Simulation summary

When [Ga(C5H8NO2)(H2O)4]²⁺ in aqueous solution (octahedral, singlet, ligand bound by 1 amine N and 1 carboxyl O; ligand, in any protonation state: L-prolinate) is calculated with ωB97M-V/SMD//B3LYP-D4 with no outer waters, the q_IAO(Ga) is 1.35 e, the intrinsic atomic orbital charge on the L-prolinate ligand is -0.33 e, the mean IAO partial charge on the H₂O ligands is 0.24 e and the maximum hydrogen IAO charge is 0.454 e.